RPBE run on Ti solute at the (11-23)[1-100] symmetrical tilt grain boundary in hcp Ru, areal solute density 1/0.83 nm⁻² (remark: the same calculation in r2SCAN missed its lab check) finished: segregation energy at the preferred site with respect to the substitutional position in bulk Ru (negative = exothermic) = -0.79 eV
RPBE run on cobalt segregated at the Ru(0001)∥N-terminated WC-type TaN(0001) coincidence interface, solute coverage 1 atom per 1.01 nm², 16:13 coincidence cell, 13.9° rotation, TaN strained 2.2% and 2.2% (remark: not checked against measurements; an idealized interface, with no sites tried inside the TaN) finished: segregation energy at the preferred site with respect to the substitutional position in bulk Ru (negative = exothermic) = -0.36 eV
r²SCAN run on Ni segregant at the Ti-terminated Ru(0001)/TiN(111) coincidence interface, solute coverage 1 atom per 1.01 nm², 16:13 coincidence cell, 13.9° rotation, TiN strained 0.3% and 0.3% (remark: not checked against measurements; an idealized interface, with no sites tried inside the TiN) finished: segregation energy at the preferred site with respect to the substitutional position in bulk Ru (negative = exothermic) = -0.58 eV
PBEsol run on Ti at the coincidence interface of Ru(0001) with β-Si3N4(0001), solute coverage 1 atom per 1.58 nm², 25:3 coincidence cell, 30° rotation, Si3N4 strained 2.6% and 2.6% (remark: not checked against measurements; an idealized interface, with no sites tried inside the Si3N4) finished: segregation energy at the preferred site with respect to the substitutional position in bulk Ru (negative = exothermic) = -1.15 eV
r²SCAN run on Co at the coincidence interface of Ru(0001) with Si-terminated 3C-SiC(111), substituting on the most compressed Ru site, one solute atom per 0.76 nm², matched at 4:3 surface cells, rotated by 30°, SiC strained by 1.4% and 1.4% (remark: not checked against measurements; an idealized interface, with no sites tried inside the SiC) finished: impurity segregation energy with respect to the substitutional position in bulk Ru (negative = attractive) = -0.10 eV